DFT results

r2SCAN predicts that HgGa2O4 (space group #12) has a calculated band gap of 2.33 eV. r2SCAN predicts that TaIr (space group P4/mmm) has a magnetic moment of 0.00 μB/atom. r2SCAN predicts that LaMoB4 (space group #55) has a density of 6.64 g/cm³, an energy above competing phases of 43 meV/atom and a cohesive energy of 6.24 eV/atom. HSE06 predicts that GaAlN2 (space group Pmc21) has a formation energy of -1.03 eV/atom. r2SCAN gives MoIrPt2 (space group I4/mmm) a shear modulus of 134 GPa and a Young's modulus of 350 GPa. r2SCAN predicts that Sc7Ta8N16 (space group R-3m) has a bulk modulus of 258 GPa. LDA gives Ta3Be2Si(130) surface (space group #63) a work function of 4.80 eV. r2SCAN+rVV10 predicts that TiTaV2O9I (space group #85) has a volume of 15.6 Å³/atom. r2SCAN gives CsLiB2C14 (space group #47) a volume of 12.1 Å³/atom. r2SCAN gives a neutral vacancy on the Mn sublattice (VMn) in MnPd2 (space group #62) a change of the net moment by a vacancy of 4.92 μB. r2SCAN gives CeMgZr3N6 (space group R3m) a bulk modulus of 173 GPa. PBEsol gives La3SnN (space group #166) a bulk modulus of 61 GPa.